With r²SCAN-D4//ωB97X-D3(BJ), we obtain for the gas-phase ion-pair formation e⁻ + CFI2 → CFI⁺ + I⁻ + e⁻ (remark: not checked against measurements) a thermochemical threshold energy at 0 K of 7.74 eV.
Calculations on B on Si's site next to Ga on Si's site in diamond cubic Si (Fd-3m) (in its lowest form at each charge) with HSEsol (remark: the spin is unsure) yield a relaxation volume (charge 0) of -8.0 Å³, a slope of the formation energy with tensile biaxial strain in the (001) plane (charge 0) of 62 meV/%, a slope of the formation energy with tensile strain under uniaxial stress along [110] (charge 0, minimum over orientations) of 5 meV/% and a slope of the formation energy with tensile strain under uniaxial stress along [110] (charge 0, maximum over orientations) of 53 meV/%.
Calculations on Si–Ge bond cleavage in SiH(GeH$_{3}$)(OH)-GeH$_{3}$ (a cluster model of SiGe) by F⁻ in aqueous solution (3 further explicit waters, etchant at 1 mol/L, associative path) with B3LYP-D4/C-PCM (remark: this method missed its lab check; ωB97M-V's barriers for Ge and SiGe are far above those from measured etch rates) yield a Gibbs energy rise at 25 °C (between the two points that set ωB97M-V's barrier) of 47.7 kJ/mol.
Calculations on CaGe$_{2}$Rh$_{2}$ (No. 139) (r2SCAN structure) with r²SCAN + Boltzmann transport with a constant mean free path (remark: not checked against measurements) yield a transverse orbital magnetoresistance Δρ/ρ (averaged over three axes, with field times mean free path at 100 T nm) of 0.50 %, a transverse orbital magnetoresistance Δρ/ρ (averaged over three axes, with field times mean free path at 1000 T nm) of 14 %, a longitudinal orbital magnetoresistance Δρ/ρ (averaged over three axes, with field times mean free path at 100 T nm) of 0.15 % and a longitudinal orbital magnetoresistance Δρ/ρ (averaged over three axes, with field times mean free path at 1000 T nm) of 6.3 %.
With r²SCAN-D4//ωB97X-D3(BJ), we obtain for the gas-phase dissociative electron attachment e⁻ + SnMe3(SiCl3) → SnMe3 + SiCl3⁻ (remark: not checked against measurements) a thermochemical threshold energy at 0 K of 0.08 eV.
Calculations on Mg at the Hf position in ordered Hf$_{0.5}$Zr$_{0.5}$O$_{2}$ (No. 4) (an ordered alloy) with HSE (remark: the carriers may be the host's own; a charge may not be stable; the host's gap may be too narrow) yield a transition level above valence band (+2/0) of 0.35 eV and a transition level below conduction band (+2/0) of 5.40 eV.
With r²SCAN, we obtain for an O atom (bonded to 2 In and 2 Zn; 3.95 Å from the defect) at an O vacancy (charge 0; the missing O was bonded to 2 Ga and 1 Zn; nearest metals Ga at 2.1 Å, Ga at 2.4 Å, Zn at 2.6 Å, In at 3.6 Å and In at 3.6 Å) in amorphous InGaZnO4 of low density (4.75 g/cm³) (remark: not checked against measurements; a learned potential made the glass; with the core hole its sign may differ) an initial-state O 1s binding-energy shift (relative to its element's mean in the defect-free film) of 0.51 eV and an initial-state O 1s binding-energy shift (relative to the same atom without the defect) of 0.17 eV.
With r²SCAN+rVV10, we obtain for wurtzite AlN co-doped with Ti on 8.33% of cation sites and C on 8.33% of anion sites (stress-free, one quasi-random Al44Ti4C4N44 cell, single domain) (remark: not checked against measurements) an elastic constant C11 of 385 GPa, an elastic constant C12 of 144 GPa, an elastic constant C13 of 117 GPa, an elastic constant C33 of 331 GPa and an elastic constant C44 of 118 GPa.
Calculations on the gas-phase dissociative ionization e⁻ + LaCp2 → LaCp + Cp⁺ + 2 e⁻ with B2GP-PLYP-D3(BJ)//ωB97X-D3(BJ) (remark: not checked against measurements; a ground state's spin is unsure) yield a thermochemical threshold energy at 0 K of 12.62 eV.
With r²SCAN, we obtain for Ge-site C impurity at the 90-degree Shockley partial dislocation in germanium (Ge) (No. 227) (Burgers vector 1/6⟨112⟩, line along ⟨110⟩, glide plane (111), core structure: glide set, with the double-period reconstruction, one defect per 16.1 Å of line) a distance from C to its nearest atom (in the bulk, charge 0) of 2.1 Å, a Löwdin charge of C (in the bulk, charge 0) of -0.61 e and a relaxation volume (in the bulk, charge 0) of -27.0 Å³.
Calculations on O-deficient, Y-doped monoclinic Hf$_{0.5}$Zr$_{0.5}$O$_{2}$ (P21/c), 6.25% of cation sites holding Y and 1.56% of O sites empty for charge neutrality (stress-free, one quasi-random Hf15Zr15Y2O63 cell) with HSE (remark: not checked against measurements) yield a mean optical permittivity of 4.31.
Calculations on Ge on In's site next to N on O's site in bixbyite In2O3 (Ia-3) (charge +1, spin 1/2, on the In site with 6 O at a mean 2.18 Å, about C1 symmetry, nucleus: O with 4 In at 2.14 to 2.23 Å, 2.85 Å from the atom with the most spin) with PBEsol on HSE06 geometries (remark: this charge is never the stable one) yield an isotropic ¹⁷O hyperfine coupling a of -6.60 MHz, an axial ¹⁷O hyperfine coupling b (A∥ = a + 2b) of -9.81 MHz, a quadrupole coupling eQVzz/h of ¹⁷O of 0.84 MHz and a net spin on the atom (in its Voronoi cell) of 0.059 electrons.
Calculations on wurtzite AlN alloyed with Sr and Ge at 12.5% and 12.5% of the cation sites, respectively (stress-free, one quasi-random Al36Sr6Ge6N48 cell) with r²SCAN yield a static permittivity perpendicular to c (at fixed strain) of 9.45 and a static permittivity along c (at fixed strain) of 10.53.
With HSE06 on r²SCAN geometries, we obtain for an O atom (bonded to 3 Ga; 3.69 Å from the defect) at interstitial H (charge +1; as a hydroxyl; nearest metals Ga at 2.3 Å, Ga at 2.4 Å, Ga at 2.5 Å, Ga at 2.8 Å and Ga at 3.4 Å) in amorphous In-Ga oxide (In:Ga = 1:5) (remark: such values missed their lab check; a learned potential made the glass; includes a lasting rearrangement of the glass) a quadrupole coupling C_Q of ¹⁷O of 6.27 MHz.
Calculations on a 2-atom Ir cluster on monolayer MoS2 (lowest form found, unreacted with the surface) with r²SCAN+rVV10 (remark: this method missed its lab check; rests on an intact structure that is metastable against reacting with the surface) yield a binding energy per atom against isolated adatoms (positive if bound) of 0.60 eV, an energy to detach one atom as an isolated adatom of 1.21 eV, an energy per atom relative to the bulk metal of 3.78 eV and a binding energy per atom against free atoms (positive if bound) of 3.79 eV.
Calculations on the reaction O-H* + PCl3 → O-PCl2* + HCl on amorphous SiO2 with 4.1 OH per nm² (1.45 nm² cell, gas at 10 Pa) with transition-state theory on rev-vdW-DF2//r²SCAN+rVV10 (remark: this method missed its lab check on sticking probabilities; one patch of a glass that a learned potential made; the slab has a lower form) yield a log10 of the net rate per site in s⁻¹, ignoring competing reactions (150 °C) of -9.2, a log10 of the net rate per site in s⁻¹, ignoring competing reactions (250 °C) of -7.4, a log10 of the net rate per site in s⁻¹, ignoring competing reactions (350 °C) of -6.1 and a log10 of the net rate per site in s⁻¹, ignoring competing reactions (450 °C) of -5.2.
Calculations on the reaction SiMe3(NMe2) → SiMe3* + NMe2* (dissociative adsorption) on tungsten (110) surface with half a monolayer of oxygen adsorbed in three-fold hollows in a (2×1) pattern (1.13 nm² cell) with rev-vdW-DF2//r²SCAN+rVV10 (remark: not checked against measurements) yield an adsorption energy before reaction (negative if bound) of -0.67 eV, a reaction energy (from the separated reactants to the product) of -1.26 eV and a reaction energy (from the separated reactants to the product, at the best site found) of -1.66 eV.
With PBEsol on r²SCAN geometries, we obtain for Sn migration by the vacancy mechanism in ZrN (Fm-3m) (on N's site, paired with a vacancy of N) (remark: not checked against measurements) a solute-vacancy binding energy (positive if they attract) of 0.19 eV.
With transition-state theory with Eckart tunneling on PW6B95-D3(BJ)//ωB97X-D3(BJ), we obtain for the gas-phase reaction C6H5NH2 + Si(NH2)4 → NH3 + Si(NH2)3(NHC6H5) (second reactant: a molecular model of an amino group; surface modeled: silicon nitride) (remark: not checked against measurements) a log10 of the rate constant in cm³ molecule⁻¹ s⁻¹ (100 °C, high-pressure limit) of -31.0, a log10 of the rate constant in cm³ molecule⁻¹ s⁻¹ (200 °C, high-pressure limit) of -27.8, a log10 of the rate constant in cm³ molecule⁻¹ s⁻¹ (300 °C, high-pressure limit) of -25.6 and a log10 of the rate constant in cm³ molecule⁻¹ s⁻¹ (400 °C, high-pressure limit) of -24.1.
Calculations on Sb at the N position in β-trisilicon tetranitride (No. 176) (on the N site with 3 Si neighbours at a mean 1.74 Å, net spin 0 μB at charge +2 and 1 μB at charge +1, in a metastable form at charge +2) with HSE (remark: it has rearranged away from the named sites; one charge is never the lowest (negative U); such values missed their lab check) yield a relaxation energy (charge +2, from the geometry of charge +1) of 1.27 eV, a Huang Rhys factor (charge +2, from the geometry of charge +1) of 30, an effective phonon energy (charge +2, along the +2/+1 configuration coordinate) of 37 meV, a relaxation energy (charge +1, from the geometry of charge +2) of 1.19 eV, a Huang Rhys factor (charge +1, from the geometry of charge +2) of 29 and an effective phonon energy (charge +1, along the +2/+1 configuration coordinate) of 35 meV.
With r²SCAN, we obtain for the V_Al–S complex in ruthenium monoaluminide (RuAl) (No. 221) (S next to 8 Ru and 6 Al) (remark: not checked against measurements; the lone vacancy reconstructs, with one Ru atom moved from its own site to a site of Al) a binding energy of interstitial S to the vacancy (positive if they attract, without zero-point energy) of 5.24 eV and a binding energy of interstitial S to the vacancy (positive if they attract, with zero-point energy) of 5.29 eV.
Calculations on Se at the P position in ZB indium monophosphide (charge +1, no free-carrier scattering) with r²SCAN + T-matrix and Boltzmann transport (remark: this method missed its lab check on dopants that give free carriers; the defect's scattering is probably a little low) yield a threshold defect concentration (lowering the lattice thermal conductivity at 300 K by 10%) of 6.5e+18 cm⁻³ and a threshold defect concentration (lowering the lattice thermal conductivity at 300 K by 50%) of 1.2e+20 cm⁻³.
With RPBE//rev-vdW-DF2, we obtain for the reaction MoCp(CO)2(NO)* → Mo(cyclo[CCHCHCHCH])(CO)2(NO)* + H* on Mo(110) precovered with 1.1 (Cp) per nm² (1.75 nm² cell) (remark: the barrier may be too high, as the path starts above the reactants' lowest state) an energy of the transition state relative to the gas-phase reactant of -0.99 eV.
Calculations on the gas-phase reaction YCp3(AsH3) → YCp3 + AsH3 with CCSD(T)//PBE0-D3(BJ) (remark: not checked against measurements) yield a bond dissociation enthalpy at 298 K of 41.0 kJ/mol.
Calculations on an H atom (neighbours Zn at 1.70 Å (which has 3 O), Zn at 1.76 Å (3 O); nearest O at 2.80 and 2.83 Å) at interstitial H (charge -1; as H on metal; nearest metals Zn at 1.7 Å, Zn at 1.8 Å, Zn at 2.6 Å, Zn at 3.3 Å and Zn at 3.3 Å) in amorphous gallium zinc oxide with an atomic Ga:Zn ratio of 1:5 with LAK on r²SCAN geometries (remark: such values missed their lab check, which had only other elements; a learned potential made the glass; usually not the lowest form at this charge) yield a quadrupole coupling C_Q of ²H of 0.068 MHz and a field-gradient asymmetry η of 0.10.
With rev-vdW-DF2//r²SCAN+rVV10, we obtain for the reaction HfCl4 → HfCl3* + Cl* at a full inhibitor layer of trimethylamine (bound by NMe3 → C3H8N* + ½ H2; 3.2 per nm²) on clean ruthenium (0001) surface (1.57 nm² cell) (remark: not checked against measurements; the inhibitors move aside, over an unknown barrier; the top may be a constrained point on the way into the layer) a transition-state energy (relative to the separated reactants) of -0.21 eV and a shift of the transition-state energy by the inhibitor (inhibited less uninhibited surface, each at its best site) of 2.11 eV.
Calculations on a single Ir adatom at an W-substituted A-type step of Ir(111), with every second edge atom replaced by W with GGA-PBEsol (remark: the added element's arrangement is assumed) yield an energy at the step's foot relative to the terrace of -1.942 eV.
Calculations on amorphous In-Ga oxide (In:Ga = 3:1) with r²SCAN (remark: a learned potential made the glass) yield an electronic dielectric constant of 4.28 and a density of 6.51 g/cm³.
With LAK + Landauer transport, we obtain for 2 atomic planes of hcp Ti(0001) sandwiched between two fcc Cu(111) electrodes (listed from the bottom up, matched at 4:3:4 surface cells, strained by up to 0.4%, each crystal's close-packed rows turned from the last one's by 30° then 30°, the two leads twinned) (remark: the same calculation in r2SCAN missed its lab check on sharp joins of pure metals; an idealized interface; a lower structure may exist) a specific resistance of 3.81 fΩ m², a mean electron reflection probability of 81.0 % and a Landauer conductance per area of 0.2127 ×10¹⁵ S/m².
With RPBE//r²SCAN+rVV10, we obtain for the reaction Cl(g) → Cl(surface) on initially bare NiAl(110), after adsorbing 13.0 Cl per nm² (0.92 nm² cell) (remark: r2SCAN+rVV10 missed its lab check; a rebuilt layer, which a real surface needn't reach) a mean reaction energy (from zero up to this coverage) of -2.78 eV.
Calculations on I atom transfer from adsorbed SiCl$_{3}$I to the Si-terminated Mo$_{3}$Si(110) surface, leaving SiCl$_{3}$* with harmonic transition-state theory on rev-vdW-DF2 (remark: this method missed its lab check on barriers; DFT didn't follow the whole path) yield a log10 of the backward rate constant in s⁻¹ (300 °C, per site at unit coverages) of -1.0 and a log10 of the reaction probability per collision from the gas (300 °C) of -0.1.
Calculations on a Si atom (bonded to 3 Si at 2.33 to 2.40 Å; 0.0 Å from the defect's centre; 0.6 Å into the Si from the interface) at a Si dangling bond (backed by three Si) (charge 0; spin moment 1 μB; 0.6 Å into the Si from the interface) in a stack of HfSiO$_{4}$/Si(001) with HSE (remark: one small model of the interface) yield an intrinsic-atomic-orbital (IAO) charge of Si (ground state) of -0.04 e.